{"compound": "Mo6Ta", "space_group": "I4/mmm", "method": "DFT-PBEsol", "single-crystal elastic constant C33 [GPa]": 479.7, "single-crystal elastic constant C44 [GPa]": 103.7, "polycrystalline Poisson's ratio ν (Hill average)": 0.301, "longitudinal wave velocity of the polycrystalline aggregate [km s⁻¹]": 6.169, "transverse acoustic velocity vT in polycrystalline form [km s⁻¹]": 3.292, "θD^el [K]": 437.9}
{"compound": "Bi2S2Te", "space_group": "Cm", "method": "HSE06+D3", "average volume per atom [Å^3/atom]": 29}
{"compound": "aluminum oxide", "space_group": "P6_3/mmc", "system": "(10-10)-oriented surface, 5.2 Å film", "expt.": "Al2O3 (amorphous): electron affinity 3 eV", "method": "DFT-PBEsol", "CBM depth below vacuum [eV]": 3.5}
{"compound": "LaO6SbSn", "space_group": "P312", "system": "(11-20)-oriented surface, 10.7 Å film", "method": "DFT-PBEsol", "surface energy γ [J/m^2]": 1.3}
{"compound": "W2RuCuAl4", "space_group": "Pmm2", "system": "neutral Cu vacancy, 32-atom cell, from the pure elements", "method": "DFT-HSE06", "remark": "doubtful: it includes the strain energy of another functional's geometry", "formation energy E_f [eV]": 1.3}
{"compound": "AuGa2Pt", "space_group": "P-3m1", "system": "Pd_{Au}, 1 in 9", "method": "PET-OMAD-S (machine-learned potential)", "substitutional energy [eV]": -0.6}
{"compound": "CuMoPt2", "space_group": "P4/mmm", "method": "DFT-PBEsol", "lowest Γ-point phonon frequency excluding acoustic modes (imaginary reported as negative) [cm⁻¹]": 99.19}
{"compound": "Al4As4In3Sb3", "space_group": "Cm", "system": "In_{Sb}× (site 1 of 3), 42-atom cell", "method": "DFT-PBEsol", "remark": "doubtful: the moment doesn't fit the electron count, so bands are partly filled on this k-mesh", "net spin magnetisation per cell [Bohr magnetons]": 1.111, "maximum site-projected spin moment [Bohr magnetons]": 0.120}